The point defect W_Ga in monoclinic Ga₂O₃ (charge 0, spin 3/2, on the Ga site with 6 O at a mean 2.00 Å, about Cs symmetry, nucleus: Ga with 6 O at 1.92 to 2.08 Å, 3.1 Å from the atom with the most spin, mean of 2 alike) was studied in HSE, where its quadrupole coupling eQVzz/h of ⁶⁹Ga equals -8.08 MHz, its field-gradient asymmetry η equals 0.61, its net spin on the atom (in its Voronoi cell) equals 0.013 electrons, its net s spin on the atom (in its PAW sphere) equals 0.011 electrons, its net p spin on the atom (in its PAW sphere) equals 0.002 electrons and its net d spin on the atom (in its PAW sphere) equals 0.001 electrons.
A nearest-neighbor As_N–Mn_Ga pair in hexagonal GaN (charge 0, spin 2, about C3v symmetry, nucleus: Ga with 4 N at 1.92 to 1.99 Å, 2.8 Å from the atom with the most spin, mean of 3 alike) was studied in PBEsol on HSE06 geometries, where its quadrupole coupling eQVzz/h of ⁶⁹Ga equals 10.0 MHz and its net spin on the atom (in its Voronoi cell) equals 0.007 electrons.